| compound | symmetry | method | result |
|---|---|---|---|
| BaPtGa3 | No. 107 | vdW-DF2 | electronic DOS in a window of about ±0.2 eV centered on the Fermi energy 0.577 states/eV per atom |
| AgFeSb | No. 129 | r2SCAN+rVV10 | electronic DOS in a window of about ±0.2 eV centered on the Fermi energy 0.492 states/eV per atom; spin polarisation in the vicinity of the Fermi level -38.11 %; maximum local spin moment 2.902 Bohr magnetons |